Calculated properties

Q: What does a mean-field microkinetic model on r²SCAN+rVV10//rev-vdW-DF2 (worse than guessing on published processes) give for thermal ALD of Ir on Ir(111) from Ir(C2H4)2(acac), then CH3CH(CH3)OH (doses: 10 Pa for 2 s then 100 Pa for 10 s, with 5 s purges, acac: acetylacetonate) (remark: this model missed its lab check; the model has no sink for the precursor's carbon, so any that stays limits growth; unlimited, CVD-like growth from an endless supply of gas, with solid C favoured)?
A: The net Ir deposition per ALD cycle at 400 °C is 0.54 atoms/nm².